According to r2SCAN+rVV10, the reaction AsHC(CH3)3* → AsH* + H* + CH2C(CH3)2(g) (β-hydride elimination; the group's β H atom goes to a surface Ge atom that is two bonds from its site) at the two atoms of one dimer (Ge-AsHC(CH3)3 and Ge-H) on clean Ge(001)-(2×1) apart from the reaction site (surface cell area 2.56 nm²) has a length of the new H-Ge bond in the product of 1.55 Å.